Simulation summary

With rMS-RPBEl, we obtain for WPd₂Ag (No. 123) ((001)-plane biaxial strain: +1.5%) an electronic density of states near the Fermi level (within about 0.2 eV) of 0.438 states/eV per atom, an avg. Fermi velocity vF of 5.768 10⁵ m/s, an energy relative to the unstrained structure of 6.471 meV/atom and an average in-plane stress (tensile positive) of 4.349 GPa.